First-principles data

Within r2SCAN+rVV10, InTe2 (Cmcm) is found to have a resistivity–mean free path product along the worst axis of 90.5 ×10⁻¹⁶ Ω m².
Within DFT (r2SCAN), Cr4PuSe8 (R-3m) is found to have a resistivity–mean free path product along the worst axis of 196 ×10⁻¹⁶ Ω m² and a current spin polarization of 100 %.